Compound, Space group, Theory, Remark, Highest phonon wavenumber at q = 0 (without LO–TO splitting) [cm^-1]
Sc2FeAl4Ge2, "I4/mmm, tetragonal", PBEsol, without LO-TO splitting, 400
TiFeCuAl, F-43m, PBEsol, without LO-TO splitting, 325
Sr2Ag, "Pnma, orthorhombic", PET-OMAD-S (machine-learned potential), without LO-TO splitting, 115
LaPTe, "Pnma, orthorhombic", SevenNet-l3i5 (machine-learned potential), without LO-TO splitting, 261
Pb4SnTe5, I4/mmm, MACE-MPA-0 (machine-learned potential), without LO-TO splitting, 130
IrCo2NiGa4, R-3m, PET-OMat-S (machine-learned potential), without LO-TO splitting, 215
NiAu8, "I4/mmm, tetragonal", EAM (force field), without LO-TO splitting, 142
PtGeTe, Pca21, PET-MAD-S 1.6 (machine-learned potential), without LO-TO splitting, 225
Sr5CaZn6, "Cmmm, orthorhombic", PBEsol, without LO-TO splitting, 152
NbW4Mo, "C2/m, monoclinic", PET-OMAD-S (machine-learned potential), without LO-TO splitting, 259
ordered Cd0.2Hg0.4Zn0.4Se, "I-4m2, tetragonal", Stillinger-Weber (force field), without LO-TO splitting, 318
NiAu4Ag, "P4/mmm, tetragonal", PBEsol, without LO-TO splitting, 220
Hf5CuZn4, "P4/mmm, tetragonal", MACE-MPA-0 (machine-learned potential), without LO-TO splitting, 157
Mg2FeGa3, "P63/mmc, hexagonal", MACE-MPA-0 (machine-learned potential), without LO-TO splitting, 258
Mn3B2, P4/mbm, PBEsol, without LO-TO splitting, 748
Pb2HfRuO6, "I4/m, tetragonal", MACE-MPA-0 (machine-learned potential), without LO-TO splitting, 721